[HSE06+D3(BJ)] MgSb4Te7 [P-3m1], neutral Sb vacancy (site 1 of 2), 48-atom cell, from the pure elements (remark: doubtful: it includes the strain energy of another functional's geometry): energy of formation = 2.80 eV
[M06-SX] Ca4N2ClI [R-3m]: calculated largest energy gap near the Fermi level = 3.560 eV, calculated occupied-unoccupied gap = 3.560 eV
[HSE06] Ti3TaIn2 [No. 123], substitutional vanadium impurity at the Ta site, 1 of 4 replaced: substitution energy = -0.04 eV
[r2SCAN] (10-10) WCr2 surface [No. 194], 12.4 Å thick film: specific surface energy = 3.41 J m-2
[PBEsol] IrCoPbO6 [No. 149], neutral interstitial F atom (F_i), supercell size: 27 atoms: electronic DOS in a window of about ±0.4 eV centered on the Fermi energy = 0.576 states/eV per atom
[r2SCAN] (11-20) NaFeO6I surface [No. 149], 7.5 Å thick film: conduction band minimum below the vacuum level = 6.64 eV
[mTASK] alpha-molybdenum diboride, substitutional Zr impurity at the Mo site (Zr_Mo), 1 of 18 replaced: electronic DOS in a window of about ±0.4 eV centered on the Fermi energy = 0.427 states/eV per atom
[PBEsol] Sr3Ca5Ni2S12 [No. 155]: volume per atom = 21.2 Å3/atom